compound, space group, functional, remark, hole mass (harmonic mean over directions) [m_e]
CaPbZr2O6, P4/mmm, DFT (PBEsol), doubtful, 1.547
Li2SrSnS4, I-42m, DFT (PBEsol), -, 0.776
orthorhombic Al2 Ga1 Sb5 Sc2, "Imm2, No. 44", DFT-LDA, -, 0.350
Mg2AsI, R3m, r2SCAN meta-GGA, doubtful, 0.403